Calculated properties

Crystal & Symmetry & Case & Method & Remark & Base-10 logarithm of the diffusivity D (m²/s) at 100 °C & Base-10 logarithm of the diffusivity D (m²/s) at 400 °C & Base-10 logarithm of the diffusivity D (m²/s) at 800 °C & Diffusion E_a (local Arrhenius slope, 400 °C) [eV] & Common logarithm of the diffusion frequency factor D₀ in m²/s at 400 °C \\
\hline
Ti2AlC & P63/mmc & N migration by the interstitial mechanism, in the slowest direction, along [001] & r2SCAN + harmonic transition-state theory & not checked against measurements; most of the impurity would be trapped at vacancies, so a measured diffusivity would be lower; reaching this path from the most stable site may cost more & -54.2 & -32.2 & -22.1 & 3.64 & -5.0 \\